Formula & Case & Method & Remark & Segregation energy from a substitutional site in bulk W (negative if bound) (most stable site) [eV] \\
\hline
S at the Σ3 (111)[11̄0] symmetric tilt grain boundary of bcc W & 1 solute atom per 0.70 nm² & r2SCAN & this method missed its lab check & -3.17 \\